Q: What does r2SCAN+rVV10 give for GeTa2Te6 in #1?
A: The net magnetic moment μ is 0.00 Bohr magnetons per atom.

Q: What does r²SCAN give for Ti5FeSb3 in #193?
A: The net magnetic moment μ is 0.14 Bohr magnetons per atom.

Task: estimate the r²SCAN result for Sn5Si in #28.
Answer: net magnetic moment μ 0.00 Bohr magnetons per atom

Q: What does r²SCAN give for Ni6GaAl in #123?
A: The net magnetic moment μ is 0.23 Bohr magnetons per atom.

Task: estimate the r²SCAN result for ScTcO4 in #109.
Answer: net magnetic moment μ 0.33 Bohr magnetons per atom

Task: estimate the r²SCAN result for BaLa2MoO6 in P21.
Answer: net magnetic moment μ 0.00 Bohr magnetons per atom

Task: estimate the r²SCAN result for Co3Al in #123.
Answer: net magnetic moment μ 1.24 Bohr magnetons per atom

Task: estimate the r2SCAN+rVV10 result for Sn2O4Se in #10.
Answer: net magnetic moment μ 0.00 Bohr magnetons per atom